Calculated properties

Al8PtPd19 (C2)
functional: r2SCAN+D3(BJ)
N(E) within ~0.4 eV of E_F: 0.338 states/eV per atom

tetragonal CuSrO2, rhodium dopant on a strontium site (RhSr), site fraction 1/8
functional: DFT (r2SCAN)
N(E) within ~0.4 eV of E_F: 0.219 states/eV per atom